Simulation summary

gas-phase reaction MoCp2Cl2 → MoCpCl2 + Cp
functional: ωB97M(2)//PBE0-D3(BJ)
remark: not checked against measurements; far from the other functionals
molar enthalpy of reaction at 298 K: 309.2 kJ/mol

gas-phase reaction Si(CH3)3(N(CH3)2) + C6H5OH → Si(CH3)3(OC6H5) + HN(CH3)2, second reactant: a molecular model of a phenolic hydroxyl; surface modeled: an oxidised carbon mask, or a resist
functional: PW6B95-D3(BJ)//ωB97X-D3(BJ)
remark: not checked against measurements
enthalpy change from reactants to products at 298 K: -50.6 kJ/mol

the gas-phase abstraction MoOCl4 + SiH3 → MoOCl3 + SiH3Cl
functional: CCSD(T)//ωB97X-D3(BJ)
remark: the same calculation in ωB97M-V missed its lab check on transition metals' reaction enthalpies
enthalpy change from reactants to products at 298 K: -256.2 kJ/mol

the gas-phase oxidative addition CuCp + Si2H6 → Cu(SiH3)2Cp
functional: PW6B95-D3(BJ)//ωB97X-D3(BJ)
remark: the same calculation in ωB97M-V missed its lab check on transition metals' reaction enthalpies; the bond is only partly broken in the product
enthalpy change from reactants to products at 298 K: -113.5 kJ/mol

the gas-phase reaction SiI3N(C(CH3)(NCH3))(CH3) → SiIN(C(CH3)(NCH3))(CH3) + I2
functional: CCSD(T)//PBE0-D3(BJ)
remark: not checked against measurements
molar enthalpy of reaction at 298 K: 249.6 kJ/mol

gas-phase reaction MoO2Br2 + SiH(OSiH3)3 → Mo(OSi(OSiH3)3)(OH)Br2, second reactant: a molecular model of a hydride; surface modeled: silica
functional: PBE0-D3(BJ)//ωB97X-D3(BJ)
remark: not checked against measurements; the new group bends back onto the metal, which a surface may not allow
enthalpy change from reactants to products at 298 K: -140.9 kJ/mol

insertion RhCl(PF3)2(g) + SiF2(g) → Rh(SiClF2)(PF3)2(g)
functional: PW6B95-D3(BJ)//ωB97X-D3(BJ)
remark: the same calculation in ωB97M-V missed its lab check on transition metals' reaction enthalpies; the bond is only partly broken in the product
enthalpy change from reactants to products at 298 K: -216.8 kJ/mol

gas-phase reaction Cu(thd)2 + H2 → CuH(thd) + Hthd, thd: 2,2,6,6-tetramethyl-3,5-heptanedionato
functional: r2SCAN-D4//PBE0-D3(BJ)
remark: not checked against measurements
reaction enthalpy change, ΔH_rxn (298 K): 146.3 kJ/mol

gas-phase reaction TiCp(OMe)3 + H2O → TiCp(OH)(OMe)2 + MeOH
functional: CCSD(T)//PBE0-D3(BJ)
remark: not checked against measurements
reaction enthalpy change, ΔH_rxn (298 K): 13.3 kJ/mol

the gas-phase ligand exchange Al(CH3)2Cl + AlI3 → Al(CH3)ClI + Al(CH3)I2
functional: r2SCAN-D4//ωB97X-D3(BJ)
remark: not checked against measurements
enthalpy change from reactants to products at 298 K: -13.1 kJ/mol

gas-phase HCl activation by Ir(CH2CHCH2)(CO)2 through oxidative addition to yield IrH(CH2CHCH2)Cl(CO)2
functional: CCSD(T)//ωB97X-D3(BJ)
remark: the same calculation in ωB97M-V missed its lab check on transition metals' reaction enthalpies; the path may end in a higher isomer of the product
enthalpy change from reactants to products at 298 K: -77.0 kJ/mol

gas-phase reaction cyclo[CH2CH2CH2CHCH] → CpH + H2
functional: RPBE//PBE0-D3(BJ)
remark: not checked against measurements
molar enthalpy of reaction at 298 K: 79.2 kJ/mol

gas-phase reaction Al(Me-amd)(CH3)2 → Al(CH3NC(CH2)NCH3)(CH3) + CH4, Me-amd: N,N'-dimethylacetamidinate
functional: RPBE//PBE0-D3(BJ)
remark: not checked against measurements
molar enthalpy of reaction at 298 K: 113.0 kJ/mol

the gas-phase protolysis GaF3 + HCOOH → Ga(HCOO)F2 + HF
functional: PBE0-D3(BJ)//ωB97X-D3(BJ)
enthalpy change from reactants to products at 298 K: -48.1 kJ/mol

gas-phase ligand exchange between RhCl3 and Si2H6 to form RhHCl2 and SiH3SiH2Cl
functional: PBE0-D3(BJ)//ωB97X-D3(BJ)
remark: not checked against measurements; a ground state's spin is unsure
enthalpy change from reactants to products at 298 K: -111.0 kJ/mol

the gas-phase reaction Mo(NtBu)2(NMe2)2 + SiH4 → Mo(NtBu)2H(NMe2) + SiH3(NMe2)
functional: ωB97M-V//PBE0-D3(BJ)
remark: not checked against measurements
reaction enthalpy change, ΔH_rxn (298 K): 5.1 kJ/mol
Gibbs energy change on reaction at 298 K and 1 bar: -6 kJ/mol
Gibbs energy change on reaction at 500 K and 1 bar: -15 kJ/mol
Gibbs energy change on reaction at 700 K and 1 bar: -25 kJ/mol